Calculated properties

Compound; Symmetry; Case; Method; Remark; Result
TaNb₄VN₆; R3; point defect Va_Ta⁰, vs. pure elements, 48 atoms/cell; BEEF-vdW; doubtful: it includes the strain energy of another functional's geometry; defect formation energy 2.11 eV
InGa₂AsSb₂; P3m1; point defect Si_Ga (site 2 of 4), substitution level 1/12; WC; doubtful: it includes the strain energy of another functional's geometry; substitution energy 1.06 eV
cubic diamond (C); -; (111)-oriented surface, 10.3 Å film with H-terminated surfaces; DFT (r2SCAN); -; "distance between the film's outermost nuclei other than H 8.704 Å; shortest distance between two atoms other than H 1.534 Å"
Fe₂Ge; I4/mmm; (100)-oriented surface, t_film = 7.6 Å; hybrid DFT (HSE06); -; "density of states within about 0.2 eV of the Fermi level 0.290 states/eV per atom; spin polarisation near the Fermi level -37.31 %; largest spin moment on one atom 3.062 μB"
LiMgInO₃; Imm2; -; MGGAC; -; theoretical band gap 3.76 eV
SrCaSn; P-62m; -; DFT (r2SCAN); -; "lattice constant a 8.485 Å; lattice constant c 5.080 Å; density 3.876 g/cm³; mean distance to the nearest neighbour 3.350 Å; mean distance from Sn to its 9 nearest neighbours 3.449 Å"
Ni₃Cu₃Al₂; R3m; -; rMS-RPBEl; -; density of states within about 0.4 eV of the Fermi level 0.529 states/eV per atom
PtAg3; C2/m; (010) surface, 8.5 Å film; PET-MAD-S 1.6 (machine-learned potential); -; surface energy 1.32 J/m²
Ta₂Pd₉Ni; P4/mmm; -; PBEsol+DMFT; -; "largest lasting moment of a d shell in the paramagnet 0.890 μB; largest instantaneous moment of a d shell 1.035 μB"
Os2B3; P63/mmc; (10-10) surface, 5.1 Å film; BEEF-vdW; -; theoretical band gap 0.00 eV
V₂IrRh₅; Amm2; -; DFT-PBEsol; -; bulk modulus 298 GPa
SrCaSe2S2; Pnc2; -; DFT (r2SCAN); -; "hole mass (harmonic mean over directions) 0.478 m_e; shear modulus (Hill average) 31.24 GPa; Young's modulus (Hill average) 77.99 GPa; energy of mixing from SrCaSe4 and SrCaS4 in the P4/nbm structure 16.71 meV/atom; Poisson's ratio (Hill average) 0.248; longitudinal speed of sound in a polycrystal 4.845 km/s"
Na₂MgSnSe₄; I-4; (100)-oriented surface, t_film = 13.8 Å; DFT-PBEsol; -; theoretical smallest direct gap 1.657 eV
CoPtCu₂; I4/mmm; -; PET-OMat-S (machine-learned potential); -; lowest optical phonon at the zone centre (negative if imaginary) 138.9 cm⁻¹
Au₂Ag₇Ga₂; C2/m; -; DFT-PBEsol; -; lowest optical phonon at the zone centre (negative if imaginary) 31.84 cm⁻¹
CdHgSe₂; Cm; (010)-oriented surface, t_film = 6.5 Å; DFT-PBEsol; -; electron affinity 4.39 eV
CaWO4; C2/c; Zn substituting for W, 1 in 4; DFT-PBEsol; -; substitution energy 11.77 eV
Pb₄Sn₂S₃Se₃; P1; point defect In_Sn (next to 2 S and 4 Se), substitution level 1/4; DFT-PBEsol; -; "lattice constant a 4.167 Å; lattice constant b 7.302 Å; lattice constant c 11.13 Å; mean distance from the doped site to its 6 nearest neighbours 2.916 Å; change in volume per atom -0.980 %"
CPb₃; Pmmn; -; DFT-PBEsol; -; energy of formation 0.89 eV per atom
Rb₃LaCl₆; C2/m; (010)-oriented surface, t_film = 12.0 Å; hybrid DFT (HSE06); -; theoretical band gap 5.88 eV
CaZn₃Ge₂; C2/m; (110)-oriented surface, t_film = 7.8 Å; DFT (LDA); -; density of states within about 0.2 eV of the Fermi level 0.229 states/eV per atom
Ni4Ag3In3; P-3m1; neutral Ni vacancy (site 2 of 2), 30-atom cell, from the pure elements; hybrid DFT (HSE06); doubtful: it includes the strain energy of another functional's geometry; defect formation energy -0.15 eV
PuIn; P4/mmm; (101)-oriented surface, t_film = 10.5 Å; DFT-PBEsol; -; "density of states within about 0.2 eV of the Fermi level 2.725 states/eV per atom; spin polarisation near the Fermi level 85.61 %; largest spin moment on one atom 5.306 μB"
CaC2-III; C2/m; -; revPBE0; -; "theoretical widest gap near the Fermi level 4.432 eV; theoretical gap between filled and empty levels 4.432 eV"
SrRhAuGa₂; P4/nmm; (110)-oriented surface, t_film = 8.7 Å; rev-vdW-DF2; -; work function 3.90 eV
Hf₅CN₄; C2/m; (100)-oriented surface, t_film = 9.2 Å; MACE-MPA-0 (machine-learned potential); -; surface energy 2.49 J/m²
marcasite-type OsTe₂; -; (100)-oriented surface, t_film = 21.1 Å; MS-PBEl; -; work function 4.45 eV
Pd6CuGa; P4/mmm; neutral Cu-on-Pd antisite (site 1 of 2), 32-atom cell; HLE17; -; density of states within about 0.4 eV of the Fermi level 0.689 states/eV per atom
Ti₅TaN₆; C2/m; point defect Heᵢ⁰, vs. pure elements, 36 atoms/cell; DFT-PBEsol; -; defect formation energy 4.95 eV
ZrNi₈Zn₃; P3m1; point defect Cd_Zn (next to 12 Ni, 1 Zn and 3 Zr), substitution level 1/9; N12; -; density of states within about 0.4 eV of the Fermi level 0.974 states/eV per atom
CrRh; P4/mmm; -; DFT (r2SCAN); doubtful: a missing or small moment may come from starting with too little spin, or none; energy of formation 0.11 eV per atom
SrAgCu₂Sb₂; P-3m1; point defect La_Sr, substitution level 1/4; DFT (r2SCAN); -; "lattice constant a 4.436 Å; lattice constant c 7.694 Å; mean distance from the doped site to its 6 nearest neighbours 3.269 Å; change in volume per atom -1.358 %"